DFT results

formula, case, method, remark, mass-weighted atomic displacement between the relaxed +5 and +4 charge states [amu^½ Å], maximum atomic displacement between charge states +5 and +4 [angstrom]
monoclinic zirconium dioxide, "arsenic substituting for oxygen, O site surrounded by 3 Zr atoms averaging 2.09 Å away, m_tot(q = +5) = 0 μB, m_tot(q = +4) = 1 μB, q = +4 not in its ground-state configuration", hybrid DFT (HSE06), it has rearranged away from the named sites; one charge is never the lowest (negative U), 2.56, 0.17